Calculated properties

formula & symmetry & case & method & remark & result \\
\hline
bare InP(110) & - & etch step (*Br)(*P)InBr2 → the surface without it + InBr3(g) (InBr3 leaving; once the site has reacted with 3 Br2), 1.47 nm² cell & HSE06-D3(BJ)//r2SCAN+rVV10 & not checked against measurements; it's only for a move to another site; the saddle may be that of another motion & E$_{act}$ 0.57 eV; reverse activation barrier relative to an intermediate 1.35 eV; maximum energy climb along the path through desorption, from any state to a later one 2.57 eV \\
rutile (TiO$_2$) & - & Al dopant on a Ti site complexed with a F dopant on an O site, charge -1, spin 1/2, about C1 symmetry, nucleus: Ti with 6 O at 1.92 to 2.00 Å, 3.57 Å from the atom with the most spin, mean of 2 alike & HSE06 hybrid DFT & - & spin-up minus spin-down electron count in the atom's Voronoi cell 0.016 electrons; local s-channel spin population (PAW-sphere projection) 0.001 electrons; N$_p$↑ − N$_p$↓ in the atom's PAW sphere 0.001 electrons; d-orbital spin population in the atom's PAW sphere 0.017 electrons \\
ordered Hf$_{0.5}$Zr$_{0.5}$O$_2$ & Pc & Co dopant on a Hf site, polar orthorhombic phase, Hf and Zr in alternate (001) planes, charge -3, spin 1, about C1 symmetry, nucleus: Zr with 7 O at 1.97 to 2.29 Å, 3.15 Å from the atom with the most spin & HSE06 hybrid DFT & hardly checked against measurements for such a metal; the isotropic part is numerically unsure by about 3 MHz; the isotropic part lacks core polarization & a$_{iso}$(⁹¹Zr) -1.91 MHz \\
IrAl & Pm$\bar{3}$m & Nb dopant on an Ir site & PBEsol on r2SCAN geometries & - & magnetic moment on the Nb atom 0 μB \\
TiN/o-Hf$_{0.5}$Zr$_{0.5}$O$_2$/TiN stack in short circuit ((001)-oriented Pca2_1 film, N-terminated (111) electrodes) & - & 8 cation monolayers, ordered alloy, rock-salt TiN coherently strained to the film, ideal abrupt single-domain model, polarization with respect to cubic fluorite (Fm-3m), O-deficient top interface with 1/2 O missing per outermost cation, P away from the top interface & r2SCAN+rVV10 & not checked against measurements; an electrode reconstructed in the reference capacitor & top-interface n-type SBH change from its stoichiometric value -0.30 eV \\
Cu & Fm$\bar{3}$m & ordered alloy with Os substituting for 1 of 16 Cu atoms, Cu$_{15}$Os cell with Im-3m symmetry, no net charge & r2SCAN meta-GGA & - & average lattice parameter a referred to the host unit cell 3.597 Å \\
β-Si$_3$N$_4$ & - & B dopant on a Si site complexed with a Hf dopant on a Si site, q = 0, S = 1/2, approximate Cs symmetry & r2SCAN on HSE06 geometries & - & total spin population on the B atoms -0.01 electrons; total spin population on the Hf atoms -0.01 electrons; total spin population on the N atoms 1.02 electrons; total spin population on the Si atoms 0.01 electrons \\
α-cristobalite SiO2(101) with 4.9 single silanols per nm² & - & band of the O-H stretch of OH bonded to Hf and Si (one mode per cell) at the reacting site before the step Hf-O-H* + Hf(NMe2)4 → Hf-O-Hf(NMe2)3* + HNMe2 (earlier: HfCl4 binds at O-H and loses Cl as HCl, then H2O replaces the grafted group's Cl with OH, releasing HCl (three times)), 1.6 nm² cell & DFT (PBEsol) & such values missed their lab check in r2SCAN+rVV10 & vibrational frequency in the harmonic approximation 3541 cm⁻¹ \\
Rh(acac)(cod) adsorbed on Rh(211) precovered with 5.6 CH3 per nm² & - & 1.78 nm² cell, acac: acetylacetonate, cod: 1,5-cyclooctadiene & rev-vdW-DF2 & this method missed its lab check on clean surfaces & adsorption energy, with more negative values meaning stronger binding -0.97 eV; ΔΔE_ads vs. clean surface (positive = weaker binding) 2.54 eV \\
ordered In$_{0.75}$Al$_{0.25}$As & P$\bar{4}$3m & Ir dopant on an In site, ordered alloy & r2SCAN+rVV10 & this charge state isn't settled & net atomic charge of Ir from Bader analysis, defect charge state 0 -0.19 e; net atomic charge of Ir from Bader analysis, defect charge state -1 -0.27 e \\
AlN(10-10), with one OH on each top Al and one H on each top N & - & Al atom (bonded to 3 Cl, and to O of the surface) of intact adsorbed AlCl3, coverage 1.08 per nm² & PBEsol ΔSCF on r2SCAN+rVV10 geometries & its lab check passed, but had no case like this; the surface is metastable, as it has a lower form; a bond of the surface opens & Al 2p3/2 binding energy shift relative to the substrate peak 0.63 eV \\
amorphous multicomponent oxide with In, Ga and Zn cations in a mole ratio of 4:2:3 & - & In atom (bonded to 5 O; to 6 O without the defect; 2.45 Å from the defect) at an O vacancy (charge 0; the missing O was bonded to 1 In, 1 Ga and 1 Zn; nearest metals Ga at 1.7 Å, Zn at 1.9 Å, In at 2.4 Å, Zn at 3.0 Å and Zn at 3.5 Å) & HSE06 on r2SCAN geometries & such values missed their lab check, which had only other elements; a learned potential made the glass & C_Q(¹¹⁵In) -168 MHz \\
amorphous InZnO_x (In/Zn = 2/1) & - & Zn atom (bonded to 4 O at 1.91 to 2.07 Å), melt-quench model no. 4, without defects & LAK on r2SCAN geometries & such values missed their lab check; a learned potential made the glass & ⁶⁷Zn NMR quadrupolar coupling parameter C_Q -23.9 MHz \\
diffusion of the interstitial H along the (103)[010] symmetric tilt grain boundary in C11b MoSi2 & - & - & DFT (PBEsol) & not checked against measurements & migration barrier along [010] 0.32 eV; migration barrier along [$\bar{3}$01] 0.80 eV; excess migration barrier over bulk for the easiest direction -0.11 eV; migration barrier in the easiest direction minus the bulk's, plus the segregation energy -0.06 eV \\
Co & Fm$\bar{3}$m & self-supporting film (orientation (110), thickness 1.84 nm), 15-atomic-layer-thick film & DFT (PBEsol) & not checked against measurements & energy per atom relative to the bulk crystal at 0 K 0.203 eV atom⁻¹; (E − E$_{bulk}$)/A at 0 K (A the nominal surface area) 2.88 J/m² \\
monoclinic HfO$_2$($\bar{1}$11) hydroxylated with 2.3 nm⁻² terminal and 2.3 nm⁻² bridging OH, then with 4.6 nm⁻² of the OH exchanged for Cl & - & one impact of a neutral 25 eV Ar atom, incidence ⊥ surface, Cl 0.71 Å off the incident axis at height 1.5 Å, Hf 0.86 Å off it at depth 0.8 Å, slab T = 0 K, depth from the top host atom (+ below, − above) & r2SCAN molecular dynamics & one trajectory, not a mean & kinetic energy of the projectile at t = 38.7 fs 6.40 eV; kinetic energy of the projectile at t = 50.7 fs 6.07 eV; kinetic energy of the projectile at t = 78.4 fs 4.48 eV; kinetic energy of the projectile at t = 107.6 fs 3.87 eV; kinetic energy of the projectile at t = 151.7 fs 4.55 eV; kinetic energy of the projectile at t = 179.3 fs 4.65 eV \\
interstitial H in amorphous SnO2 & - & mean over sites & DD-PBE0 & a learned potential made the glass; not checked against measurements; leaves out levels buried in the valence band, so may be too shallow; some of its traps are shallow in r2SCAN, and may ionise in a larger cell & filled Kohn–Sham defect state relative to the conduction-band bottom, charge -1, hydroxyl neighbouring two trapped electrons -1.64 eV \\
amorphous In-Ga oxide (In:Ga = 1:5) & - & O atom (bonded to 3 Ga; 2.68 Å from the defect) at an O vacancy (charge +2; the missing O was bonded to 3 Ga; nearest metals Ga at 2.0 Å, Ga at 2.0 Å, Ga at 2.3 Å, Ga at 2.8 Å and Ga at 3.0 Å) & HSE06 on r2SCAN geometries & such values missed their lab check; a learned potential made the glass & ¹⁷O NMR quadrupolar coupling parameter C_Q 6.40 MHz \\
amorphous multicomponent oxide with In, Ga and Zn cations in a mole ratio of 3:2:1 & - & O atom (bonded to 1 In and 2 Ga; 3.16 Å from the defect) at interstitial H (charge +1; as a hydroxyl; nearest metals Ga at 2.4 Å, Zn at 2.5 Å, Ga at 2.8 Å, Zn at 2.9 Å and Ga at 3.1 Å) & HSE06 on r2SCAN geometries & such values missed their lab check; a learned potential made the glass & ¹⁷O NMR quadrupolar coupling parameter C_Q 5.37 MHz \\
HNMe2 adsorbed on hydroxylated tetragonal SrTiO3(001), SrO-ended, with 3.3 OH that bridge two Sr and 3.3 lattice OH per nm² & - & intact molecule, surface coverage 0.83 nm^-2 & HSE06-D3//r2SCAN+rVV10 & not checked against measurements; the real surface's reconstruction is left out; the surface is metastable, as it has a lower form & E$_{ad}$ (negative values indicate attraction to the surface) -0.92 eV \\
glassy HfAl$_2$O$_5$ & - & reaction Al-O + H2 → Al-H + H-O of one molecule with one Al-O bond, breaking one 1.73 Å bond picked to give a low-energy product, where the target Al has 4 bonds to O and the outgoing O has 3 to Al, the breaking one meeting the others at 116° and 125° & rev-vdW-DF2 on r2SCAN+rVV10 geometries & barely checked against measurements; a learned potential made the glass; probably about 0.2 eV too low, to judge by coupled cluster on molecules; the search is unsure in glasses with a metal; the attacked bond doesn't fully break & transition-state energy relative to the gas-phase molecule and pristine glass 1.54 eV; E$_{TS}$ − E(lowest state of the molecule beside the bond) 0.98 eV \\
amorphous GaZnO_x (Ga/Zn = 1/2) & - & O atom (bonded to 1 Ga and 3 Zn; 3.24 Å from the defect) at interstitial H (charge +1; as a hydroxyl; nearest metals Ga at 2.2 Å, Ga at 2.4 Å, Zn at 2.5 Å, Zn at 2.7 Å and Zn at 2.9 Å) & r2SCAN meta-GGA & not checked against measurements; a learned potential made the glass; without the cell's charged background, about 0.2 eV higher per unit of positive charge; with the core hole its sign may differ & initial-state O 1s core-level binding energy shift relative to the O average in the defect-free film 0.31 eV; initial-state oxygen 1s core-electron binding energy minus that of the same atom without the defect 0.22 eV \\
gaseous Nb(C9H18N)4 (C9H18N has SMILES CC(C)(C)C(=[N-])C(C)(C)C) & - & from the crystal with space group Pnna, 4 formula units per primitive cell & rev-vdW-DF2 & - & dipole moment 0.00 D; mean Nb-N bond length 1.943 Å \\
missing N atom near the interface of a Si$_3$N$_4$ film on GaN(1$\bar{1}$00) & - & d$_{int}$ = 0.5 Å in GaN (interface #2), 1NN shell: 3 Ga, 1 Si & HSE06 hybrid DFT & one site in one model & total spin moment in charge state -3 0.00 μB; shortest interatomic distance across the vacant site, Si-Ga, for charge state q = -3 2.33 Å \\
hydroxylated α-Al2O3(0001), with 15.3 bridging OH per nm² & - & surface O atom (bonded to H and Al, and to Al of the adsorbate; 0.2 Å above the adsorbate-free surface's top heavy atom) beside the adsorbed product of the step O-AlMeCl* + O3 → O-AlCl(CH2-OOOH)* (earlier: AlMe2Cl monomer binds at O-H and loses Me as CH4), coverage 0.73 per nm² & r2SCAN+rVV10 & the product may have lower forms & O–H bond length 0.97 Å; O–Al bond length 1.91 Å; length of the O-Al bond to the adsorbed species 1.88 Å \\
attack of HF(aq) that breaks the Si–N bond of SiF$_3$-N(SiH$_3$)$_2$ (a cluster representing silicon nitride) & - & plus 4 explicit H2O, etchant conc. 1 M, proceeding associatively & r2SCAN-D4/SMD//B3LYP-D4 & this method missed its lab check & TS4 Gibbs energy ΔG referenced to the separate reactants at 25 °C (Si–N bond rupture) -22.9 kJ mol⁻¹; ΔG(separated reactants → product complex) at 25 °C -29.8 kJ mol⁻¹ \\
Si-doped Zn$_2$SnO$_4$ (P$_{4122}$) with 6.25% of the Sn sites substituted (7.7×10²⁰ cm⁻³) & - & periodically doped with neutral impurities, r2SCAN cell parameters from before doping, excluding SOC & TASK on r2SCAN geometries & not checked against measurements & E$_V$(doped) − E$_V$(undoped) with the host cores aligned 0.015 eV; valence-band-edge spectral weight after doping 98 %; fraction of the valence band edge state on silicon 0.0 %; doping-induced conduction band edge shift (aligned at the host cores) 0.022 eV; remaining spectral weight at the bottom of the conduction band 100 %; fraction of the conduction band edge state on silicon 0.5 % \\
NbAl3 & I4/mmm & Ca on Al's site, the lowest of the inequivalent sites, rich limits set by the pure elements or spontaneous vacancies, ignoring other compounds & r2SCAN meta-GGA & not checked against measurements & heat of solution of bulk calcium at the Nb-rich limit 2.00 eV; heat of solution of bulk calcium at the Al-rich limit 2.64 eV \\
amorphous InGaO_x (In/Ga = 1/2) & - & Ga atom (bonded to 4 O; 3.54 Å from the defect) at an O vacancy with one H 2.7 Å away (charge -1; as H on metal; the missing O was bonded to 1 In and 2 Ga; the metals nearest to the vacant site are Ga at 0.8 Å, In at 2.3 Å, Ga at 2.8 Å, Ga at 3.2 Å and Ga at 3.5 Å) & HSE06 on r2SCAN geometries & such values missed their lab check; a learned potential made the glass; metals trap two of the electrons, and in HSE06 such forms are almost never as stable as charge +1 & ⁷¹Ga quadrupolar coupling constant C_Q 27.7 MHz \\
sellaite (MgF$_2$) & - & Pb dopant on a Mg site, growth conditions chosen to minimise the dopant's formation energy, chemical potentials of 0 eV (Pb) and -3.82 eV (Mg) referenced to the elements & r2SCAN with HSE06 band edges & an unsure finite-size correction; not checked against measurements & defect formation energy ΔH$_D$,q (q = +2, E$_F$ = E$_V$) -3.23 eV \\
Hf(C$_2$H$_5$)I$_3$···Al(C$_2$H$_5$)$_2$I product complex formed by gas-phase ligand exchange between HfI$_4$ and Al(C$_2$H$_5$)$_3$ & - & singlet spin state & ωB97X-D3(BJ) & - & entropy difference ΔS vs. free reactants (298 K, 1 bar) -184.9 J/(mol K); r(Hf–C) for the extra bond linking the two reactants 2.65 Å; Mayer bond order of the additional Hf–C bond between the two reactants 0.21; r(Hf–H) for the extra bond linking the two reactants 2.29 Å; Mayer bond order of the additional Hf–H bond between the two reactants 0.16; r(I–Al) for the extra bond linking the two reactants 2.64 Å \\
zero-bias MIM junction of FE Hf$_{0.5}$Zr$_{0.5}$O$_2$(001) (Pca2_1) with Mo(110) on both sides & - & 8 cation planes thick, ordered alloy, bcc Mo strained to fit the film, abrupt single-domain model, polarization relative to cubic fluorite, Nb replacing the metal in the top electrode's first plane, P pointing away from the top interface & RPBE on r2SCAN+rVV10 geometries & not checked against measurements & out-of-plane electric field E$_z$ inside the film (negative if antiparallel to P) 3.2 MV/cm \\